Computed values

rutile GeO2 (P42/mnm), Au on Ge's site, charge 0, spin 1/2, about C2h symmetry, nucleus: Ge with 6 O at 1.82 to 1.93 Å, 2.94 Å from the atom with the most spin, mean of 2 alike / r²SCAN on HSE06 geometries / nuclear quadrupole coupling constant CQ of ⁷³Ge: -24.3 MHz / N↑ − N↓ in the atom's Voronoi cell: -0.001 electrons